Simulation summary

Q: What does r2SCAN give for S2ScTl [P6_3/mmc, #194]?
A: The volume is 23.2 Å³/atom.